the reaction RuOF4* + Si* → RuOF3* + SiF* on Ru(0001) precovered with 11.8 Si per nm² (1.02 nm² cell) was studied in optB88-vdW//rev-vdW-DF2 (remark: the same calculation in rev-vdW-DF2 missed its lab check on clean surfaces' barriers; the surface itself rearranges; an adsorbed state may be short-lived; it may split as it lands; the layer has a lower arrangement that the search missed; the barrier may be too high, as the path starts above the reactants' lowest state; the layer rearranges into a higher form than its reference, and a lower one may exist; only an estimate, as no saddle converged), where its E$_a$ relative to separately adsorbed reactants equals 1.58 eV.
the CHCHCHCHCH + O → CHCHCCHCH + OH reaction with all species adsorbed on Rh(100) was studied in optB88-vdW//rev-vdW-DF2 (remark: the same calculation in rev-vdW-DF2 missed its lab check), where its E$_a$ relative to separately adsorbed reactants equals 1.31 eV.
Within r2SCAN+rVV10//rev-vdW-DF2, the step MoO$_2$Br$_2$* + Si* → MoO$_2$Br* + SiBr* on Mo(321) with a preadsorbed Si coverage of 5.4 nm⁻² (A = 1.11 nm²) (remark: the same calculation in rev-vdW-DF2 missed its lab check on clean surfaces' barriers; it may split as it lands) is found to have an E$_a$ relative to separately adsorbed reactants of 0.78 eV.
Within rev-vdW-DF2, the reaction AlI* + H* → Al* + HI* on Al/Cu-terminated θ-CuAl2(101) (remark: this method missed its lab check; only an estimate, as no saddle converged) is found to have an E$_a$ relative to separately adsorbed reactants of 1.80 eV.